[PBEsol] TeSO₄ (space group Ima2, No. 46): mean atomic volume = 15 A^3/atom